First-principles data

formula, space group, method, net moment of the non-4f electrons [μB per formula unit]
Pr₇Co₆Al₇, #127, r²SCAN, 0.00